Cs2SrCdSb2 (P-4m2) | r2SCAN | hole mass (harmonic mean over directions) 0.741 m_e
AuInGeSe2S2 (C2), +1.6% uniaxial strain along [100], other dimensions held | HSE06 (remark: doubtful) | hole mass (harmonic mean over directions) 1.309 m_e